amorphous In-Ga-Zn-O (In:Ga:Zn = 1:3:6), Ga atom (bonded to 4 O; 2.85 Å from the defect) at an O vacancy holding one H (charge +1; as H on metal; the missing O was bonded to 1 Ga and 2 Zn; nearest metals Zn at 1.8 Å, Ga at 1.8 Å, Ga at 2.8 Å, Zn at 2.9 Å and Zn at 3.4 Å)
functional: LAK on r2SCAN geometries
remark: such values missed their lab check; a learned potential made the glass
⁷¹Ga NMR quadrupolar coupling parameter C_Q: 12.6 MHz

bare RuO2(110), ordered monolayer of the phosphonic acid C4H11O3P (R-PO(OH)2 → RPO3H* + H*, R = butyl, H* on a surface anion), 2.55 molecules per nm², 1 per cell
functional: r2SCAN+rVV10 on rev-vdW-DF2 geometries
remark: this kind of calculation missed its lab check; r2SCAN+rVV10's magnetism here may be an artefact; such changes were mostly too negative; without spin, though the layer may be magnetic
work function change upon coating: -0.65 eV